Calculated properties

gaseous SiMe3(NEt2), name: (diethylamino)trimethylsilane / binary-encounter-Bethe (BEB) theory on G0W0 levels//ωB97X-D3(BJ) (remark: not checked against measurements) / total electron-impact ionization cross section at 10 eV: 0.337 Å² / total electron-impact ionization cross section at 12 eV: 0.997 Å² / total electron-impact ionization cross section at 15 eV: 3.63 Å² / total electron-impact ionization cross section at 20 eV: 10.1 Å² / total electron-impact ionization cross section at 30 eV: 19.3 Å² / total electron-impact ionization cross section at 50 eV: 26.4 Å²
gaseous LaH(iPr)2, name: hydridodiisopropyllanthanum / PBE0-D3(BJ)//ωB97X-D3(BJ) (remark: not checked against measurements) / vertical ionization energy: 6.88 eV / adiabatic ionization energy: 6.31 eV / vertical electron affinity: 0.24 eV / adiabatic electron affinity (the anion is rearranged): 0.41 eV / anion vertical detachment energy (the anion is rearranged): 0.62 eV
isolated slab of 6 cation layers cut parallel to the (100) plane of β-Ga₂O₃ (space group C2/m), orientation referred to a 12.2 × 3.0 × 5.8 Å cell, 2×1 in-plane repeat, clean slab, 2 Zn replacing Ga and 1 O vacancy per 35 Å² lateral cell, dopants at the surface cation layer / r²SCAN+rVV10 (remark: not checked against measurements) / mean effective coordination number of Zn: 3.45 / mean bond length of Zn: 1.938 Å / mean Bader charge of Zn: 1.28 e / shortest distance from Zn to Zn: 2.86 Å / shortest distance from Zn to O vacancy: 2.09 Å / mean change in the bond vectors far from the dopants: 0.00 Å
reaction Ir(MeCp)(cod)* → Ir(cyclo[CCH2CH2CHCHCH2CH2CH])(MeCp)* + H* on Ir(100), cod: 1,5-cyclooctadiene / rev-vdW-DF2 / C-H distance in the transition state (breaking bond): 1.56 Å / magnitude of the transition state's imaginary frequency (rigid slab): 930 cm-1 / net Bader charge on the adsorbate in the transition state: 0.32 e / zero-point correction to the forward barrier: -0.20 eV
2H-MoSe₂ in P6₃/mmc, Fe on the Mo site / HSE06 hybrid DFT / distance from the Fe atom to its nearest neighbour, Se (charge -4): 2.49 Å / displacement of the Fe atom from the lattice site (charge -4): 0.06 Å
stepped Si(001)-(2×1) with rebonded SB steps, H-terminated except at the reaction site, reaction Cl* + H* → HCl(g) (recombinative desorption) at two neighbouring rebonded atoms at a step's foot (Si-Cl and Si-H), 4.73 nm² slab cell / rev-vdW-DF2//r²SCAN+rVV10 (remark: not checked against measurements) / reaction energy (to the separated products): 3.11 eV
splitting of the silicon model compound Si(SiH₃)F₂-SiH₃ at the Si-Si bond by the F⁻ anion in water, with 4 extra explicit water molecules and 1 M etchant, via an associative route / B3LYP-D4/C-PCM (remark: this method missed its lab check) / Gibbs energy rise at 25 °C (between the two points that set ωB97M-V's barrier): 69.6 kJ/mol
H_i in the interfacial region of GeO₂ on Ge(110), on the a-GeO₂ side, 4.8 Å from interface 2, bonds to O: 1 at charge +1, 1 at charge -1 / HSE06 hybrid DFT (remark: one site in one model; shallow levels aren't counted; its depth differs with its charge) / stable charge across the gap of Ge: 1 e
amorphous SiO2 of low density, reaction Si-O + NH3 → Si-NH2 + H-O of one molecule with one Si-O bond, at one 1.63 Å bond picked as typical, with the attacked Si bonded to 4 O, and the leaving O to 2 Si at an angle of 127° to the bond, in the product / r²SCAN+rVV10 (remark: the glass is a bond-switching model) / Bader charge of the attacked Si: 3.22 e / Bader charge of the leaving O: -1.51 e / Bader charge of the molecule's N: -1.59 e / Bader charge of the transferred H: 0.66 e
first transition state for oxidising the In-P bond of the cluster In(OH)₂(H₂O)-PH₂ (modelling InP) with H₂O₂ in water, 4 further explicit waters, etchant at 1 mol/L, multistep oxidation; at this point: P-O forms, O-O breaks and 2 H transfers / ωB97M-V/SMD//B3LYP-D4 (remark: probably too high, as this functional overestimates saddles with a long O-O bond) / In-P Wiberg bond order (bond to the leaving group): 0.81 / intrinsic atomic orbital charge on the central In: 1.36 e / intrinsic atomic orbital charge on the leaving P: -0.07 e
C-type Y₂O₃, Co on the Y site, 6-coordinate Y site, mean Y–O bond length 2.28 Å, spin-only moments 6 μB (charge +2) and 5 μB (charge +1), charge +1 in a higher-lying local minimum / DD-r²SCAN (remark: the same atoms are lower as another defect; the spin is unsure) / transition level above valence band (+2/+1): 1.40 eV / transition level below conduction band (+2/+1): 5.42 eV
monoclinic HfO2 in P21/c, Y on Hf's site next to interstitial H, net spin 1 μB at charge -1 and 0 μB at charge -2, in a metastable form at charge -2 / DD-r²SCAN (remark: one charge is never the lowest (negative U); a lower electronic state was found; the pair isn't bound at some charges; such values missed their lab check) / vertical photoionization energy (electron release from charge -2): 1.11 eV